monoclinic CoCu3Al8 (space group C2, #5); PBEsol (remark: doubtful: it includes the strain energy of another functional's geometry); heat of formation -0.24 eV/atom
monoclinic Sn3PtS6Se2 (space group Cm, #8); r2SCAN+D3(BJ); calculated minimum vertical band gap 0.944 eV
orthorhombic HfZrW2P4 (space group Pmm2, #25), ε_biax = -1.5% in the (010) plane; r²SCAN; elastic strain energy 7.857 meV atom⁻¹; ⟨σ∥⟩ (tension positive) -5.207 GPa
triclinic Li2NiW2O8 (space group P-1, #2); PBE+U; heat of formation -2.17 eV/atom
NiPd5Ge2Si (space group Pm); PBE; D(E) averaged from about 0.2 eV below to about 0.2 eV above EF 0.247 states/eV per atom
trigonal ordered Hg0.5Zn0.5S (space group P3m1, #156); SevenNet-l3i5 (machine-learned potential); bulk modulus B0 57 GPa
trigonal LaYO3 (space group P3m1, #156), ε_biax = -2.4% in the (0001) plane; HSE06@PBE; calculated minimum vertical band gap 6.355 eV
monoclinic Pt5Te4 (space group P2_1/c, #14); TPSS (remark: doubtful: it includes the strain energy of another functional's geometry); heat of formation -0.20 eV/atom
Pb2CuCdO4 (space group P4/mmm), at 3 GPa; PBE; dilatation ΔV/V -4.131 %
trigonal ordered W0.5Mo0.5N (space group P3m1, #156), ε_biax = -3% in the (0001) plane; PBEsol; relative change in the (0001) interplanar spacing 2.044 %
orthorhombic TiNbSi4 (space group Amm2, #38); LDA; D(E) averaged from about 0.2 eV below to about 0.2 eV above EF 0.445 states/eV per atom
CsCl-type ScRu; PBE; θD from the mean sound velocity 358.1 K